Calculated properties

* pristine TiN(100), one impact of a neutral 25 eV F atom, normal incidence, impact parameter 1.08 Å to a topmost N and 1.12 Å to Ti at 0.2 Å below the top, T = 0 K: r2SCAN molecular dynamics (remark: not checked against measurements; one trajectory, not a mean) relaxed F depth below the highest host atom (negative above), for the F that stays -2.0 Å, number of the slab's original bonds that stay broken between surviving atoms after relaxing 0.00